{"compound": "a-InGaZnO4 at a low density of 5.53 g/cm³", "system": "O atom (bonded to 2 In, 1 Ga and 1 Zn; 2.55 Å from the defect) at interstitial H (charge -1; as H on metal; nearest metals Ga at 1.6 Å, Zn at 2.0 Å, Ga at 2.6 Å, Zn at 3.1 Å and In at 3.2 Å)", "method": "r2SCAN", "remark": "such values missed their lab check; a learned potential made the glass; usually not the lowest form at this charge", "quadrupole coupling C_Q of ¹⁷O [MHz]": -2.04, "field-gradient asymmetry η": 0.69}
{"compound": "SiH3 adsorbed on the Co(0001) surface", "method": "RPBE//rev-vdW-DF2", "remark": "the same calculation in rev-vdW-DF2 missed its lab check", "formation energy (against SiH4(g) and H2(g)) [eV]": -0.93}
{"compound": "lone HF molecule on substrate-free graphene with a C6 ring vacancy whose 6 perimeter carbon sites are occupied by nitrogen", "method": "HSE06-D3(BJ) on r²SCAN+rVV10 geometries", "remark": "r2SCAN+rVV10 missed its lab check on the few such cases measured", "adsorption energy (in its physisorption well, negative if bound) [eV]": -0.500}
{"compound": "InAgLi2", "space_group": "F-43m, cubic", "method": "r2SCAN", "remark": "not checked against measurements", "Fermi surface area summed over both spins [Å⁻²]": 31.2, "mean Fermi velocity [×10⁵ m/s]": 11.3, "density of states at the Fermi level [states/(eV atom)]": 0.309}
{"compound": "the reaction Al(C2H5)Cl2* → AlCl2* + C2H5* on Al-terminated θ-CuAl2(001)", "method": "rev-vdW-DF2", "Al-C distance in the transition state (breaking bond) [Å]": 2.70, "magnitude of the transition state's imaginary frequency (rigid slab) [cm-1]": 101, "net Bader charge on the adsorbate in the transition state [e]": -0.74, "zero-point correction to the forward barrier [eV]": -0.02}
{"compound": "aluminum (110) surface, bare before adsorption, with 8.9 × 10¹⁴ F atoms/cm² adsorbed", "system": "0.90 nm^2 surface supercell", "method": "RPBE//r²SCAN+rVV10", "remark": "a rebuilt layer, which a real surface needn't reach; r2SCAN+rVV10 missed its lab check on level shifts", "work function [eV]": 5.36, "change in work function from the unmodified surface [eV]": 1.33}
{"compound": "amorphous In-Ga-Zn-O (In:Ga:Zn = 1:3:2)", "system": "Zn atom (neighbours O at 1.95, 1.95, 2.17, 2.17 and 2.21 Å; nearest metal Ga at 2.94 Å), quenched structure 2, no defects", "method": "HSE06 ΔSCF on r²SCAN geometries", "remark": "not checked against measurements; a learned potential made the glass", "core-level Zn 2p binding-energy shift (relative to its element's mean in the defect-free film) [eV]": 0.14}
{"compound": "bare (-111) surface of the monoclinic polymorph of HfO2", "system": "ordered monolayer of the amine C12H27N (R-NH2 → RNH2*, R = dodecyl)", "method": "BEEF-vdW on rev-vdW-DF2 geometries", "remark": "this kind of calculation missed its lab check", "packing density with the lowest energy per molecule (out of 2.29 and 4.58) [molecules/nm²]": 2.29}
{"compound": "LaNi2AsN", "space_group": "Cmcm", "system": "r2SCAN structure, axes a < c < b", "method": "r2SCAN", "ballistic conductance per area (across the (111) plane) [×10¹⁵ S/m²]": 0.539}
{"compound": "gas-phase reaction CH3Br → CH3 + Br", "method": "ωB97M-V//PBE0-D3(BJ)", "reaction enthalpy at 298 K [kJ/mol]": 285.3}
{"compound": "hydrolysis of the Ge–H bond of Ge(OH)3-H in water", "system": "associative mechanism, in pure water, 3 extra water molecules treated explicitly", "method": "B3LYP-D4/C-PCM", "remark": "this method missed its lab check; ωB97M-V's barriers for Ge and SiGe are far above those from measured etch rates", "Gibbs energy rise at 25 °C (between the two points that set ωB97M-V's barrier) [kJ/mol]": 147.2}
{"compound": "Fe in place of Ti paired with a vacancy of O at the head-to-tail 90° domain wall on (101) in tetragonal PbTiO3", "system": "charge +1, defect at (0.5, 0.5, 0.5) and (0.5, 0, 0.5) of the non-polar parent's cell, one defect per 89 Å² of wall", "method": "PBEsol on r²SCAN+rVV10 geometries", "remark": "not checked against measurements; a lower bound", "barrier for the same area of wall without the defect [eV]": 0.047}
{"compound": "substitutional Nb on the Ta site at the 180° (11-20) domain wall of LiTaO3 (R3c)", "system": "Y-type domain wall, defect charge 0, position (0, 0, 0) referred to the paraelectric parent's rhombohedral cell, one defect per 81 Å² in the wall plane", "method": "r²SCAN on r²SCAN+rVV10 geometries", "remark": "not checked against measurements", "binding energy to the wall (positive if they attract) [eV]": -0.008, "size of its energy difference between the two domains [eV]": 0.000}
{"compound": "the aqueous cleavage of the Si-N bond of Si(OH)3-NH2 (a cluster model of silicon nitride) by F⁻", "system": "3 further explicit waters, etchant at 1 mol/L, associative path", "method": "LC-ωPBE-D3(BJ)/SMD//B3LYP-D4", "remark": "this method missed its lab check", "Gibbs energy of the reactant complex relative to the separated reactants (25 °C) [kJ/mol]": 22.3, "Gibbs energy of the first transition state relative to the separated reactants (Si-F forms, 25 °C) [kJ/mol]": 44.6, "Gibbs energy of the first intermediate relative to the separated reactants (adduct, 25 °C) [kJ/mol]": 38.2, "Gibbs energy of the second transition state relative to the separated reactants (H transfer, 25 °C) [kJ/mol]": 49.8, "Gibbs energy of the second intermediate relative to the separated reactants (adduct, 25 °C) [kJ/mol]": 31.7, "Gibbs energy of the third transition state relative to the separated reactants (H transfer, 25 °C) [kJ/mol]": 33.2}
{"compound": "gaseous AgF2", "system": "name: silver difluoride", "method": "ωB97X-D3(BJ)", "harmonic wavenumber (mode 1 of 4 in ascending order) [cm-1]": 165, "harmonic wavenumber (mode 2 of 4 in ascending order) [cm-1]": 168, "harmonic wavenumber (mode 3 of 4 in ascending order) [cm-1]": 551, "harmonic wavenumber (mode 4 of 4 in ascending order) [cm-1]": 634}
{"compound": "amorphous In-Ga oxide (In:Ga = 1:2)", "system": "O atom (neighbours Ga at 1.96 Å (which has 5 O), In at 2.11 Å (6 O), In at 2.11 Å (6 O); 3.52 Å from the defect) at an O vacancy holding one H (charge -1; as H on metal; the missing O was bonded to 2 In and 1 Ga; nearest metals Ga at 1.5 Å, In at 2.0 Å, In at 2.4 Å, Ga at 3.0 Å and Ga at 3.4 Å)", "method": "r²SCAN ΔSCF", "remark": "not checked against measurements; a learned potential made the glass; metals trap two of the electrons, and in HSE06 such forms are almost never as stable as charge +1; without the cell's charged background, about 0.2 eV higher per unit of positive charge", "core-level O 1s binding-energy shift (relative to its element's mean in the defect-free film) [eV]": -1.14}